First-principles data

crystal  case  method  result
β-Si3N4  (Vac_{N}–C_{Si}) defect complex, charge +1, Cs symmetry, local vibrational mode: the 2nd highest of 2  DFT (r2SCAN)  isotope shift of the harmonic wavenumber (¹³C in place of ¹²C at the defect's C) -27.9 cm-1
cubic diamond (C)  (H_{i}–C_{i}) defect complex, charge +1, Cs symmetry, local vibrational mode: the 3rd highest of 6 found about its light atoms, a bend or wag of H across its bond to C  DFT (r2SCAN)  isotope shift of the harmonic wavenumber (¹³C in place of ¹²C at the defect's C) -24.2 cm-1; isotope shift of the harmonic wavenumber (¹³C in place of ¹²C at a C 1.30 Å from the defect's C) -18.4 cm-1